Al4GaAsSb4(11-20) surface (R3m, no. 160), 8.6 Å thick film by PBEsol → calculated band-gap energy 0.7 eV